HSE predicts that a V_Al^{0} center in AlZnLa (No. 12) (24 atoms per supercell, pure elements as reference) (remark: doubtful: it includes the strain energy of another functional's geometry) has a defect formation energy of 2.03 eV.

optPBE-vdW gives Ni7Al3 (C2/m) (remark: doubtful: it includes the strain energy of another functional's geometry) an energy of formation of -0.47 eV/atom.

HSE predicts that the UNa2O3(010) surface (No. 12) (film 10.2 angstroms in thickness) has an ionization energy of 2.60 eV.

r²SCAN predicts that Ru2Co8In5Ga (I4/mmm) (remark: doubtful: it includes the strain energy of another functional's geometry) has an energy of formation of 0.14 eV/atom.

r²SCAN gives a Ti_Ir^{0} center in IrTiO4 (No. 31) (supercell of 48 atoms) a density of states within about 0.4 eV of the Fermi level of 0.270 states/eV per atom.

SCAN gives a Sb_i^{0} center in La3Sb2S (No. 164) (24 atoms per supercell, pure elements as reference) (remark: doubtful: it includes the strain energy of another functional's geometry) a defect formation energy of 1.86 eV.

EAM (force field) predicts that Mo8Ti (No. 139) (remark: without LO-TO splitting) has a top optical phonon of 280 cm-1.

WC predicts that the CaBSi(11-20) surface (No. 187) (film 8.8 angstroms in thickness) has a work function of 3.39 eV.

optB88-vdW predicts that the Pd2Y3(100) surface (No. 127) (film 15.4 angstroms in thickness) has a work function of 3.56 eV.

HSE gives an Al_Hg center in HgCd2Te3 (No. 9) (on 1 of 6 sublattice sites) a calculated widest gap near the Fermi level of 0.969 eV and a calculated gap between filled and empty levels of 0.000 eV.

r2SCAN+rVV10 predicts that a Sb_Te center (4-fold site) in Cs2Te3 (No. 71) (on 1 of 21 sublattice sites) has a net spin moment of the cell of 1 μB and a largest spin moment on one atom of 0.365 μB.

GGA-PBEsol gives AlPtSr2 (No. 160) (remark: without LO-TO splitting) a top optical phonon of 305 cm-1.